[rev-vdW-DF2] atomic zinc adsorbed on tungsten (110): shortest adsorbate-to-substrate Zn–W bond distance = 2.62 Å